HSE06 run on Cd(IO3)F in No. 19 finished: static permittivity = 9.5
r2SCAN run on W7Mo24Fe in Fm-3m finished: volume = 15.6 Å³/atom
r2SCAN run on Mg2GeSe4 in Pnma, (121) surface finished: surface energy = 0.41 J/m2
r2SCAN run on KIn5S7 in P21/m finished: density = 4.53 g/cm³, energy above competing phases = -15 meV/atom, cohesive energy = 3.47 eV/atom